Compound  Case  Functional  Remark  ΔE_uptake of the ligand [eV]
α-AlF3(01-12) (CN = 5 site)  reaction Al(Me2amd)2* + F* + H(Me2amd)(g) → Al(Me2amd)3* + HF(g) (Me2amd = N,N'-dimethylacetamidinate) at a top Al atom (originally bonded to 5 F), 1.92 nm² surface cell  rev-vdW-DF2//r2SCAN+rVV10  not checked against measurements; a state may be metastable  0.87